crystal  space group  functional  remark  average v_F [10⁵ m/s]
B2 FeCo  Pm-3m  DFT (PBEsol)  doubtful  3.416